Relaxed structures from a DFT study of the reaction RhCl(CO)2* + Al* → Rh(CO)2* + AlCl* on Rh(111) precovered with 11.9 Al per nm²

They can include metastable forms and reference structures, such as a clean host or a free molecule. Learned potentials proposed many of the starting structures, and made any amorphous part.

A slab (Al12Rh64), relaxed in rev-vdW-DF2 with the first 32 atoms held:
76
Lattice="10.7803 0 0 -5.3901 9.336 0 0 0 25" pbc="T T F"
Rh 0 1.556 6
Rh 2.695 1.556 6
Rh 5.39 1.556 6
Rh 8.085 1.556 6
Rh -1.347 3.89 6
Rh 1.347 3.89 6
Rh 4.043 3.89 6
Rh 6.738 3.89 6
Rh -2.695 6.224 6
Rh 0 6.224 6
Rh 2.695 6.224 6
Rh 5.39 6.224 6
Rh -4.043 8.558 6
Rh -1.348 8.558 6
Rh 1.348 8.558 6
Rh 4.043 8.558 6
Rh 1.347 0.778 8.2
Rh 4.043 0.778 8.2
Rh 6.738 0.778 8.2
Rh 9.433 0.778 8.2
Rh 0 3.112 8.2
Rh 2.695 3.112 8.2
Rh 5.39 3.112 8.2
Rh 8.085 3.112 8.2
Rh -1.347 5.446 8.2
Rh 1.347 5.446 8.2
Rh 4.043 5.446 8.2
Rh 6.738 5.446 8.2
Rh -2.695 7.78 8.2
Rh 0 7.78 8.2
Rh 2.695 7.78 8.2
Rh 5.39 7.78 8.2
Rh 8.081 4.667 10.35
Rh 0 0.003 10.38
Rh 2.688 0.004 10.371
Rh 5.385 0 10.356
Rh 8.082 0.001 10.369
Rh 1.344 2.338 10.372
Rh 4.049 2.332 10.363
Rh 6.721 2.331 10.368
Rh 9.428 2.338 10.365
Rh -0.004 4.672 10.371
Rh 2.687 4.674 10.356
Rh 5.392 4.668 10.364
Rh -4.048 7.011 10.355
Rh -1.349 7.008 10.358
Rh 1.345 7.004 10.369
Rh 4.032 7.009 10.362
Rh 5.38 1.549 12.636
Rh -0.021 1.572 12.628
Rh 2.707 1.577 12.592
Rh 8.041 1.581 12.589
Rh -1.383 3.907 12.591
Rh 1.347 3.907 12.634
Rh 4.054 3.882 12.56
Rh 6.727 3.897 12.646
Rh -2.728 6.215 12.552
Rh 2.702 6.229 12.642
Rh 5.399 6.234 12.564
Rh -4.032 8.559 12.628
Rh -1.34 8.569 12.608
Rh 1.315 8.583 12.582
Rh -0.03 6.243 12.654
Rh 4.027 8.568 12.652
Al 2.903 0.148 14.584
Al 7.847 0.15 14.597
Al 1.384 2.33 14.613
Al 9.231 2.434 14.586
Al 5.32 3.057 14.567
Al 2.866 4.597 14.604
Al -0.083 4.671 14.625
Al 6.744 5.541 14.567
Al 4.218 6.947 14.611
Al -1.597 6.998 14.589
Al 1.315 7.09 14.605
Al -5.337 9.316 14.607
